Computed values

1. O15SrV10 [Cmce], +3% uniaxial deformation along [010]: GAM (remark: doubtful; without LO-TO splitting) top optical phonon 495 cm-1
2. Co2CuVZr2 [P-1]: DFT (r2SCAN) volume 14.5 Å³/atom
3. C8H4As2 [P2_1/c], pressure: 4 GPa: r2SCAN+D3(BJ) volume 11.6 Å³/atom
4. Al4CO4 [Cmc21], +2.25% shear strain between [010] and [100]: DFT-PBEsol (remark: doubtful) hole mass (harmonic mean over directions) 5.516 m_e
5. BiCa2Sb3Sn4 [Pm], pressure: 8 GPa: MGGAC (remark: doubtful) density of states within about 0.2 eV of the Fermi level 0.335 states/eV per atom
6. BaMgZnGa2 [F222]: DFT (r2SCAN) volume 23.7 Å³/atom
7. Au2BaHfTe4 [I222]: PET-OMAD-S (machine-learned potential) energy of formation -0.61 eV/atom
8. Th2NAsO [P2/m]: r2SCAN+rVV10 energy relative to the P3m1 order 0.902 meV/atom
9. H6RhY [R-3m]: TASK mean electron mass 0.50 m_e
10. CdClI [P2_1/m]: GLLB-SC mean electron mass 0.38 m_e
11. In2Pd4SbSn [Pm]: DFT-PBEsol density of states within about 0.2 eV of the Fermi level 0.319 states/eV per atom
12. ordered Ga0.875Al0.125Se0.625S0.375 [P3m1], pressure: 1 GPa: r2SCAN+D3(BJ) volume 22.7 Å³/atom
13. CClN [Imm2]: HSE03 calculated smallest direct gap 6.817 eV, hole mass (harmonic mean over directions) 1.512 m_e
14. CoRh4 [I4/m], lattice parameters set to IrRh4 values: PBEsol+DMFT largest lasting moment of a d shell in the paramagnet 1.175 μB, largest instantaneous moment of a d shell 1.817 μB, mass enhancement of the quasiparticles 1.878
15. CHfSiW [R3m]: DFT (r2SCAN) density of states within about 0.2 eV of the Fermi level 0.250 states/eV per atom, mean Fermi velocity 3.685 10⁵ m/s
16. S2Se4Sn2Zr [Cm], pressure: 4 GPa: HSE06+D3 calculated band gap 0.75 eV
17. C8H10N2O6 [P1], pressure: 4.5 GPa: evGW0@r2SCAN calculated smallest direct gap 5.383 eV
18. AsS4Sc4 [C2/m], +4.5% uniaxial deformation along [100]: vdW-DF3-opt2 density of states within about 0.2 eV of the Fermi level 0.291 states/eV per atom
19. Ag2Ge3HgYb3 [Imm2]: DFT (r2SCAN) (remark: doubtful: the average over energy may be far from the value at the Fermi level itself, and can even change the other way) density of states within about 0.4 eV of the Fermi level 4.442 states/eV per atom
20. Pb2SnTe4Zn [P4/mmm]: hybrid DFT (HSE06) calculated band gap 0.00 eV
21. Li2HPS4 [P1], -2% uniaxial strain along [100]: DFT-PBEsol energy relative to the unstrained cell 0.174 meV/atom, uniaxial stress, positive in tension -0.194 GPa
22. HfMgTe4Tl2 [P4_2/mcm]: PET-OMAD-S (machine-learned potential) highest zone-centre vibration of the computed cell 243.7 cm⁻¹, energy relative to the I-42m order 70.80 meV/atom
23. NaLiZnO2 [P3m1], -1.2% uniaxial strain along [0001]: vdW-DF mean electron mass 0.28 m_e
24. AgGaS2 [P-4m2]: PET-OMat-S (machine-learned potential) elastic constant C44 30.10 GPa, Poisson's ratio (Hill average) 0.335, longitudinal speed of sound in a polycrystal 4.481 km/s, transverse speed of sound in a polycrystal 2.231 km/s, elastic Debye temperature 265.8 K; vs observed: AgGaS2 (I-42d): Poisson's ratio 0.37, Debye temperature 255 K (T → 0 K)
25. CuInPd2 [P4/mmm], biaxially strained by +2% in the (110) plane, cell otherwise fixed: WC (remark: doubtful) mean Fermi velocity 5.645 10⁵ m/s
26. Ta3CrAl2C2 [P3m1]: SevenNet-l3i5 (machine-learned potential) volume 13.8 Å³/atom
27. GeO4Zr [C2/m]: DFT (r2SCAN) onset of strong absorption (10 per μm) 5.119 eV, reflectance at 589 nm 10.99 %, refractive index at 589 nm 1.992, extinction coefficient at 589 nm 0.000, refractive index at 193 nm 2.472, extinction coefficient at 193 nm 0.948
28. TaZn7 [Fm-3m]: DFT-PBEsol bulk modulus 112 GPa
29. AlIrO4 [Cmmm]: RPA@r2SCAN energy relative to the I41md order 45.12 meV/atom
30. Ba2GeO6Zr [P4/mmm]: hybrid DFT (HSE06) calculated smallest direct gap 5.026 eV, median energy of the optical transitions 10.98 eV
31. ZnAl2O4 [Cmcm]: DFT-PBEsol density 5.003 g/cm³, mean distance to the nearest neighbour 1.911 Å, lattice constant a 2.785 Å, lattice constant b 9.206 Å, lattice constant c 9.493 Å, mean distance from the Zn site to its 6 nearest neighbours 2.161 Å; vs observed: ZnAl2O4 (gahnite, Fd-3m): density 4.62 g/cm³ (298 K, specific gravity)
32. YWAs3 [P21/m], -1% biaxial strain in the (001) plane: DFT-PBEsol reflectance at 589 nm 39.93 %, refractive index at 589 nm 2.640, extinction coefficient at 589 nm 2.081, refractive index at 193 nm 1.558, extinction coefficient at 193 nm 1.736